formula  space group  case  method  result
NaGaSe2  I4/mcm  -  r²SCAN+rVV10  ΔH_f -1.00 eV/atom
Li3Al  Pm-3m  -  r2SCAN  ΔH_f -0.03 eV/atom
CrFe3Si4  Im-3m  -  r2SCAN  net spin moment 0.17 μB per atom
CaPtO2  C2/m  -  r2SCAN  volumetric mass density 8.33 g/cc; energy relative to competing phases 110 meV/atom; cohesive energy (E_coh) 5.19 eV/atom
NaPrGeTeS2  P3m1  (01-13) surface  r²SCAN+rVV10  surface energy γ 0.49 J/m²
AlGeAs  P3m1  temperature: 300  Boltzmann equation in PET-MAD, on a structure that the potential relaxed and DFT didn't  average κ_L at 300 K (MLIP, BTE) 41.32 W/m·K; largest eigenvalue of the κ_l tensor at 300 K (MLIP + BTE) 44.65 W/m·K; lowest directional lattice thermal conductivity at 300 K from the Boltzmann transport equation with a machine-learning interatomic potential 34.65 W/m·K; ratio of κ_L along the most conductive direction to that along the least conductive at 300 K (Boltzmann transport, ML interatomic potential) 1.29; mean lattice contribution to the thermal conductivity at 300 K with all elements monoisotopic (Boltzmann equation, machine-learnt potential) 43.54 W/m·K; MLIP-predicted mean relative line width of the phonon modes at 300 K from the Peierls-Boltzmann equation 0.37 %
CsBaYWO6  F-43m  -  r2SCAN  bulk modulus 142 GPa
ZnBeTe2  R3m  temperature: 300  Boltzmann equation in PET-MAD, on a structure that the potential relaxed and DFT didn't  average κ_L at 300 K (MLIP, BTE) 23.47 W/m·K; largest eigenvalue of the κ_l tensor at 300 K (MLIP + BTE) 24.21 W/m·K; lowest directional lattice thermal conductivity at 300 K from the Boltzmann transport equation with a machine-learning interatomic potential 21.98 W/m·K; ratio of κ_L along the most conductive direction to that along the least conductive at 300 K (Boltzmann transport, ML interatomic potential) 1.10; mean lattice contribution to the thermal conductivity at 300 K with all elements monoisotopic (Boltzmann equation, machine-learnt potential) 25.10 W/m·K; MLIP-predicted mean relative line width of the phonon modes at 300 K from the Peierls-Boltzmann equation 0.70 %